First-principles data

[MACE-MPA-0 (machine-learned potential)] HfPdNiGa (space group F-43m): elastic stiffness coefficient c11 = 148.1 GPa, elastic stiffness coefficient c12 = 153.3 GPa, elastic stiffness coefficient c44 = 28.32 GPa
[rigid-ion Morse (force field)] BaAl2ZrO6 (space group P4/mmm): elastic stiffness coefficient c11 = 230.0 GPa, elastic stiffness coefficient c12 = 232.1 GPa, elastic stiffness coefficient c13 = 137.8 GPa, elastic stiffness coefficient c33 = 315.4 GPa, elastic stiffness coefficient c44 = 106.5 GPa